dried amorphous SiO2 surface exposing strained Si sites (free OH density 1.4 nm⁻²), AsH3 adsorbed, 1.45 nm² slab cell, gas phase at 10 Pa | transition-state theory on ωB97M-V//r2SCAN+rVV10 (remark: not checked against measurements; one patch of a glass that a learned potential made; the slab has a lower form) | log10 of the equilibrium fractional coverage by the intact molecule at 250 °C, ignoring reactions -8.5
the reaction AlH2Cl* → AlH2* + Cl* on Cu(111) | RPBE//rev-vdW-DF2 | activation barrier relative to the adsorbed reactant 0.74 eV | ETS relative to the gas-phase reactant -0.26 eV
amorphous HfO2 with 6.7 OH per nm², reaction GaMe3 → GaMe2* + Me* (GaMe3 = trimethylgallium), 1.19 nm² cell | ωB97M-V//r2SCAN+rVV10 (remark: r2SCAN+rVV10 missed its lab check on barriers; one patch of a glass that a learned potential made) | activation barrier from the adsorbed state 0.70 eV | saddle-point energy relative to the isolated reactants -0.42 eV
β-trisilicon tetranitride, carbon in an interstitial position, charge +3, spin 1/2, about Cs symmetry, nucleus: Si with 4 N at 1.72 to 1.75 Å, 4.32 Å from the atom with the most spin | HSE | N↑ − N↓ in the atom's Voronoi cell 0.006 electrons | s-projected spin magnetization within the atom's PAW sphere 0.002 electrons | l = 1 component of the spin population in the atom's PAW sphere 0.004 electrons | Nd↑ − Nd↓ in the atom's PAW sphere 0.001 electrons
Hf0.5Zr0.5O2:Ce (Pca2₁, Ce on 12.5% of cation sites), (001) film, +2% biaxial strain, one Hf14Zr14Ce4O64 SQS | r2SCAN+rVV10 (remark: not checked against measurements) | unit-cell parameter a 5.394 Å | b-axis lattice parameter 5.195 Å | c-axis lattice parameter 5.061 Å
(110) face of bare tungsten, ordered monolayer of the carboxylic acid C7H6O2 (R-COOH → RCOO* + ½ H2, R = phenyl), 4.04 molecules/nm², 2 per cell | BEEF-vdW on rev-vdW-DF2 geometries (remark: not checked against measurements) | reaction energy per molecule relative to the uncoated surface and gas-phase molecules (negative = favorable) -2.16 eV | work function Φ of the uncoated substrate 5.07 eV
H-Si(110) surface with each top Si atom singly terminated, etch step (*Si)(*SiH)2Si(OH) + H2O(g) + NH3(g) → (*Si)(*SiH)Si(OH)2 + *SiH2 + NH3(g) (H2O breaking the Si-Si chain bond, with NH3 as the proton's relay), 1.25 nm² slab model | RPBE//r2SCAN+rVV10 (remark: r2SCAN+rVV10 missed its lab check on barriers) | activation energy from the adsorbed state 2.61 eV | ΔETS vs. isolated reactants 2.18 eV | reverse activation barrier with respect to the adsorbed final state 1.48 eV
an isolated pair of neutral Be and C atoms, lowest electronic state found, relative to the separate atoms | scalar-relativistic r2SCAN (remark: not checked against measurements) | interaction energy ΔE_int at 0.6 Å 47.92 eV | interaction energy ΔE_int at 0.7 Å 31.29 eV | interaction energy ΔE_int at 0.8 Å 20.42 eV | interaction energy ΔE_int at 0.9 Å 12.83 eV | interaction energy ΔE_int at 1 Å 7.702 eV | interaction energy ΔE_int at 1.1 Å 3.533 eV
amorphous InGaZnO4 (cooled at 3 K/ps), O atom (bonded to 2 Ga and 2 Zn; 3.76 Å from the defect) at an O vacancy (charge +2; the missing O was bonded to 2 In and 1 Ga; nearest metals In at 2.5 Å, In at 2.6 Å, Ga at 2.6 Å, Ga at 3.2 Å and Zn at 3.2 Å) | r²SCAN (remark: such values missed their lab check; a learned potential made the glass) | NQCC C_Q for ¹⁷O 3.57 MHz | quadrupolar asymmetry parameter ηQ 0.45
SiMe3Cl adsorbed on bare monoclinic ZrO2(-111), coverage 0.75 per nm², reacted: split into SiC3H9 (on O) and Cl (on Zr), 1 Si-Cl bond opened | ωB97M-V//r2SCAN+rVV10 (remark: not checked against measurements; other products may be lower) | adsorption energy with surface reaction, referenced to the gas-phase molecule (exothermic negative) -2.64 eV
In-Ga-Zn oxide (amorphous, 4:2:3 metal atomic ratio), In atom (bonded to 5 O at 2.09 to 2.24 Å), quenched structure 4, no defects | HSE06 on r2SCAN geometries (remark: such values missed their lab check, which had only other elements; a learned potential made the glass) | C_Q(¹¹⁵In) 239 MHz
gas-phase dissociative ionization e⁻ + ZnMe2(NH3) → ZnMe(NH3)⁺ + CH3 + 2 e⁻ | PBE0-D3(BJ)//ωB97X-D3(BJ) (remark: not checked against measurements) | thermochemical threshold at 0 K 8.05 eV
bare ruthenium(0001), reaction C7H5O* + H2O → benzaldehyde + OH* at a full inhibitor layer of benzaldehyde (bound by benzaldehyde → C7H5O* + ½ H2; 2.5 per nm²), 1.57 nm² slab cell, gas phase at 10 Pa | transition-state theory on optB88-vdW//r2SCAN+rVV10 (remark: r2SCAN+rVV10 missed its lab check on layers' densities and losses; includes a rearrangement of the surface; with estimated vibrations) | common logarithm of the forward reaction rate coefficient (per second, from the adsorbed state) at 250 °C 2.5
In-Ga-Zn oxide (amorphous, 3:2:1 metal atomic ratio), In atom (bonded to 5 O; 2.34 Å from the defect) at an O vacancy (charge +2; the missing O was bonded to 2 In and 1 Zn; nearest metals In at 2.3 Å, In at 2.6 Å, Zn at 2.8 Å, Ga at 2.9 Å and Ga at 3.4 Å) | r²SCAN (remark: such values missed their lab check, which had only other elements; a learned potential made the glass) | C_Q(¹¹⁵In) 214 MHz | quadrupolar asymmetry parameter ηQ 0.87
clean (110) surface of GaAs, N atom (in C2H6N; bonded to 2 C, and to Ga of the surface) of the adsorbed product of the step SiMe3(NMe2) → SiMe3* + NMe2*, adsorbed at a surface density of 0.74 × 10¹⁴ per cm² | PBEsol ΔSCF on r2SCAN+rVV10 geometries (remark: its lab check passed, but had no case like this; the product may have lower forms) | N 1s BE (vs. E_vac of the adsorbate-free surface, one-point calibration to experiment) 402.26 eV
AlN(0001), with NH2 on three in four of the top Al atoms and NH3 on the rest, bis(dimethylamino)dimethylsilane adsorbed, 1.00 nm² cell | r2SCAN+rVV10 (remark: the polar slab has an unscreened field) | minimum adsorbate–surface H–H distance 2.11 Å | net QTAIM (Bader) charge of the adsorbed species 0.00 e
Al(N(CH3)2)2(acac)* dissociation into Al(N(CH3)2)2* and acac* on Al/Ir-terminated IrAl(110), acac: acetylacetonate | harmonic transition-state theory on r2SCAN+rVV10//rev-vdW-DF2 (remark: the same calculation in rev-vdW-DF2 missed its lab check on barriers; the saddle has no imaginary mode on a rigid slab; the barrier may be too low, as DFT didn't follow the whole path) | log10 of the forward rate constant in s⁻¹ at 200 °C 3.9 | log10 of the forward rate constant in s⁻¹ at 300 °C 5.9 | log10 of the forward rate constant in s⁻¹ at 400 °C 7.4 | log10 of the site-normalized backward rate constant in s⁻¹ at unit coverages, 300 °C 8.0 | log10 of the reaction probability per gas-surface collision at 300 °C 0.0
In-Ga-Zn oxide (amorphous, 3:1:1 metal atomic ratio), In atom (with a share of the trapped electrons; neighbours O at 2.10, 2.16, 2.27 and 2.47 Å; nearest metal Zn at 2.61 Å; 3.24 Å from the defect) at interstitial H (charge -1; as a hydroxyl; nearest metals In at 2.7 Å, In at 2.8 Å, In at 2.9 Å, In at 3.0 Å and Zn at 3.1 Å) | r²SCAN (remark: such values missed their lab check, which had only other elements; a learned potential made the glass; metals trap two of the electrons, and in HSE06 such forms are almost never as stable as charge +1; includes a lasting rearrangement of the glass) | C_Q(¹¹⁵In) -403 MHz | quadrupolar asymmetry parameter ηQ 0.17
5-layer stack of MoS2 in AbA BcB CaC BcB CaC stacking, stacking written from the bottom layer up, anion sites capitalized | HSE06 on r2SCAN+rVV10 geometries (remark: not checked against measurements) | average electrostatic potential at the atoms of layer 2 relative to those of layer 1 (layers numbered from the bottom) -43.3 mV | average electrostatic potential at the atoms of layer 3 relative to those of layer 2 (layers numbered from the bottom) -50.4 mV | average electrostatic potential at the atoms of layer 4 relative to those of layer 3 (layers numbered from the bottom) 49.6 mV | average electrostatic potential at the atoms of layer 5 relative to those of layer 4 (layers numbered from the bottom) -56.2 mV
SiBrI3* → SiBrI2* + I* on the Si-terminated C54-TiSi2(111) surface | RPBE//rev-vdW-DF2 | ETS relative to the gas-phase reactant 0.65 eV
gaseous Al(OEt)3, name: triethoxoaluminium | ωB97M-V without VV10//ωB97X-D3(BJ) (remark: not checked against measurements) | static isotropic electronic polarizability α_iso 16.3 Å3
bare TiN(100) slab, tricarbonyl(trimethylenemethane)ruthenium adsorbed on a full inhibitor layer of pivalic acid (bound by tBuCOOH → C5H9O2* + ½ H2; 3.9 per nm²), 1.78 nm² slab cell, gas phase at 10 Pa | transition-state theory on r2SCAN+rVV10 (remark: not checked against measurements; its electronic state is in doubt; the reference layer relaxed to a lower form; with estimated vibrations) | log10 of the equilibrium fractional coverage by the intact molecule at 250 °C, ignoring reactions -10.8
gaseous HfI(NMe2)2, name: bis(dimethylamido)iodohafnium | ωB97M-V//ωB97X-D3(BJ) | Hf 5d character of the added electron's orbital in the geometry-optimised anion 52 % | Hf 6s character of the added electron's orbital in the geometry-optimised anion 38 % | contribution from outside the free atoms' occupied shells to the extra electron's orbital in the optimised anion 5 % | r.m.s. radius of the attached electron's orbital in the geometry-optimised anion 2.2 Å
vacancy–substitutional complex V_S–Fe_W in a freestanding 2H-WS2 sheet | dielectric-dependent range-separated hybrid r2SCAN (remark: such values missed their lab check) | double acceptor level (-/2-) above Ev 2.74 eV | double acceptor level (-/2-) below Ec 0.19 eV | CTL (-1/-2) w.r.t. vacuum -3.69 eV